DFT results

Compound & System & Functional & Remark & Relative enthalpy ΔH at 298 K (isolated reactants taken as zero) [kJ mol⁻¹] \\
\hline
the product complex of the gas-phase abstraction AlH(CH3)2 + O → AlH(CH2)(CH3) + OH & triplet & r2SCAN-D4//ωB97X-D3(BJ) & not checked against measurements & -267.0 \\
the reactant complex of the gas-phase protolysis WBr5 + CH3SH → W(CH3S)Br4 + HBr & doublet & PBE0-D3(BJ)//ωB97X-D3(BJ) & not checked against measurements; strong spin-orbit coupling is left out & -76.5 \\
reactant complex of the gas-phase ligand exchange Cu(P(CH3)3)(acac) + AlCl3 → Cu(P(CH3)3)Cl + Al(acac)Cl2 & singlet; acac: acetylacetonate & PBE0-D3(BJ)//ωB97X-D3(BJ) & not checked against measurements & -212.1 \\
intermediate of the gas-phase protolysis PtH(CH3)(cod) + H2 → PtH2(cod) + CH4 & singlet, whose only reacting bonds are the old Pt-C and the new Pt-H; cod: 1,5-cyclooctadiene & r2SCAN-D4//ωB97X-D3(BJ) & not checked against measurements & 30.0 \\